Ge–As–Se–S glass (10 at.% Ge, 15 at.% As, 69 at.% Se and 6 at.% S) by r2SCAN+rVV10 (remark: a learned potential made the glass) -> density 4.148 g/cm³, Young's modulus 13.740 GPa, mean coordination 2.350, mean bond length 2.376 Å, formation energy -0.060 eV/atom
HfTiOx glass (Hf:Ti = 54:46) by r2SCAN+rVV10 (remark: a learned potential made the glass) -> density 7.07 g/cm³
amorphous Hf51Zr29Lu12Ti8 oxide by r2SCAN+rVV10 (remark: a learned potential made the glass; this method failed its lab check; its conductivities tend to be low) -> Allen-Feldman thermal conductivity (600 K) 1.02 W/(m K)
In₀.₄₅Sn₀.₂₄Ga₀.₂₁Ge₀.₁Ox glass by r²SCAN (remark: a learned potential made the glass) -> static dielectric constant 14.181
Si₀.₆₂Sc₀.₂₂Al₀.₁₁Ta₀.₀₅Ox glass by r²SCAN (remark: a learned potential made the glass) -> formation energy -3.073 eV/atom
amorphous Ni64B36 by r²SCAN (remark: a learned potential made the glass) -> density 7.81 g/cm³
Ge–Sb–Se glass (5 at.% Ge, 39 at.% Sb and 56 at.% Se) by r2SCAN+rVV10 (remark: a learned potential made the glass; this method failed its lab check; its conductivities tend to be low) -> Allen-Feldman thermal conductivity (100 K) 0.148 W/(m K), Allen-Feldman thermal conductivity (150 K) 0.158 W/(m K), Allen-Feldman thermal conductivity (200 K) 0.162 W/(m K), Allen-Feldman thermal conductivity (250 K) 0.164 W/(m K), Allen-Feldman thermal conductivity (400 K) 0.166 W/(m K), Allen-Feldman thermal conductivity (500 K) 0.167 W/(m K)
amorphous Zr32Ta27Al26Hf15 oxide by r2SCAN+rVV10 (remark: a learned potential made the glass) -> density 6.50 g/cm³
amorphous Si50La25Zr25 oxide by r2SCAN+rVV10 (remark: a learned potential made the glass; this method failed its lab check; its conductivities tend to be low) -> Allen-Feldman thermal conductivity at 300 K 0.693 W/(m K), thermal diffusivity at 300 K 0.335 mm²/s
non-crystalline Fe–Zr–Sc (69 at.% Fe, 19 at.% Zr and 12 at.% Sc) by r²SCAN (remark: a learned potential made the glass) -> density 6.670 g/cm³, mean coordination 12.365, mean bond length 2.783 Å, formation energy 0.056 eV/atom
Hf-O-N glass (N/(N+O) = 0.49) by r2SCAN+rVV10 (remark: a learned potential made the glass) -> harmonic heat capacity (100 K) 0.108 J/(g K), harmonic heat capacity (150 K) 0.155 J/(g K), harmonic heat capacity (200 K) 0.192 J/(g K), harmonic heat capacity (250 K) 0.221 J/(g K), harmonic heat capacity (300 K) 0.243 J/(g K), harmonic heat capacity (400 K) 0.270 J/(g K)
germanium-selenium glass (50 at.% Ge and 50 at.% Se) by r2SCAN+rVV10 (remark: a learned potential made the glass) -> harmonic heat capacity (500 K) 0.323 J/(g K), harmonic heat capacity (600 K) 0.325 J/(g K)